Ge(110):H (1 ML H on the top Ge atoms) after adsorption of 1.5 O per nm², 1.36 nm² cell | r2SCAN+rVV10 | nbb,broken per simulation cell: 0
initially bare GaN(10-10), after replacing 1.0 N per nm² by 3 F each, 0.99 nm² cell | r2SCAN+rVV10 | nbb,broken per simulation cell: 0
F/Pd(111) with 11.4 F atoms nm⁻² adsorbed on the originally clean surface, 0.79 nm² cell | r2SCAN+rVV10 (remark: a rebuilt layer, which a real surface needn't reach; its electronic state is in doubt; r2SCAN+rVV10's magnetism here may be an artefact) | nbb,broken per simulation cell: 12
SnO2(110) (rutile, initially clean) following 1:2 O-to-Br exchange of 0.8 O/nm², 1.29 nm² cell | r2SCAN+rVV10 (remark: sensitive to the slab's thickness) | nbb,broken per simulation cell: 0